Simulation summary

Task: estimate the r2SCAN result for an In atom (bonded to 5 O; 3.57 Å from the defect) at an O vacancy holding one H (charge -1; as H on metal; the missing O was bonded to 2 In and 1 Zn; nearest metals In at 2.0 Å, In at 2.1 Å, Zn at 2.7 Å, Zn at 3.5 Å and In at 3.6 Å) in low-density amorphous InGaZnO4 (5.53 g/cm³) (remark: not checked against measurements; a learned potential made the glass; it may ionize in a larger cell; metals trap two of the electrons, and in HSE06 such forms are almost never as stable as charge +1; without the cell's charged background, about 0.2 eV higher per unit of positive charge; with the core hole its sign may differ).
Answer: initial-state In 1s binding-energy shift (relative to its element's mean in the defect-free film) 0.26 eV and initial-state In 1s binding-energy shift (relative to the same atom without the defect) -0.27 eV